compound  symmetry  system  theory  remark  result
reaction SiH3* → SiH2* + H* on Si-terminated ZrSi2(021) (axes c < a < b)  -  -  RPBE//rev-vdW-DF2  not checked against measurements  reaction energy for separately adsorbed reactants and products -0.21 eV
3C-SiC  F-43m, #216  Ge(i) diffusion, path: the lowest for long-range travel, charge +4  PBEsol  not checked against measurements  lowest eigenvalue of the saddle-point elastic dipole tensor relative to the orientation-averaged ground state (positive for lattice expansion) -4.0 eV; intermediate principal value of the saddle-point elastic dipole tensor relative to the orientation-averaged ground state (positive = expansive) 6.0 eV; ΔP_max, largest principal elastic dipole of the transition state after subtracting the orientation-averaged ground-state dipole (positive for dilatation of the crystal) 11.7 eV
Mo adatom on a free-standing InSe monolayer containing a single top-layer Se vacancy  -  -  rev-vdW-DF2 on r2SCAN+rVV10 geometries  not checked against measurements; the highest hop lies on one face, not in the crossing; leaving the opening costs more  barrier to cross the sheet from its most stable binding site 3.21 eV
the reaction CH3CH(O)CH2NCH2* → CH3CH(O)CH2NCH* + H* on Ni-terminated δ-Ni2Si(100) (axes b < a < c)  -  -  harmonic transition-state theory on RPBE//rev-vdW-DF2  -  log10 of the forward rate coefficient in s⁻¹ at 200 °C 6.7; log10 of the forward rate coefficient in s⁻¹ at 300 °C 7.7; log10 of the forward rate coefficient in s⁻¹ at 400 °C 8.4; log10 kb (s⁻¹ per site, unit coverages) at 300 °C 9.4
diamond cubic Si  -  I(Si) defect  HSE06  -  double donor level (+2/+1) above Ev 0.41 eV; double donor level (+2/+1) below Ec 0.74 eV; donor level (+1/0) above Ev 0.99 eV; donor level (+1/0) below Ec 0.15 eV
transition state in the aqueous oxidation of the Si-Si bond of Si(OH)3-SiH3 (a cluster model of silicon) by ClO⁻  -  3 further explicit waters, etchant at 1 mol/L, one-step oxidation; at this point: 2 Si-O bonds form, Si-Si breaks and O-Cl breaks  B3LYP-D4/C-PCM  -  Si–Si_LG distance (LG: leaving group) 2.349 angstrom; magnitude of the imaginary wavenumber 128 1/cm; forming Si–O bond distance 2.299 angstrom; angle between the forming bond and the leaving-group bond 79 °
threefold-coordinated Si atom bonded to two N and one O, close to the Si2N2O/Si(001) interface  -  3.5 Å into the amorphous Si2N2O from interface 1, total charge 0, reaction: Si-H + H′2 → Si-H′ + HH′  HSE06 + transition-state theory with a kT/h prefactor  one path at one site in one model; not checked against measurements  base-10 logarithm of the zero-point-corrected forward rate in s⁻¹ at 125 °C -11.9; base-10 logarithm of the zero-point-corrected forward rate in s⁻¹ at 400 °C -1.5; log10 of the ZPE-corrected reverse rate constant in s⁻¹ at 125 °C -19.8; log10 of the ZPE-corrected reverse rate constant in s⁻¹ at 400 °C -6.2
Te interstitial embedded within the layer of free-standing monolayer GaTe  -  -  r2SCAN+rVV10  -  stable charge state at midgap Fermi level 0.00 e